GaAlInBP4 (Pm) | WC (remark: doubtful: it includes the strain energy of another functional's geometry) | mixing energy relative to GaAl2BP4 and GaIn2BP4 in the Amm2 structure 11.59 meV/atom